{"compound": "Pd2LuCa(111) surface", "space_group": "Fm-3m", "method": "r²SCAN", "specific surface energy [J m⁻²]": 1.04}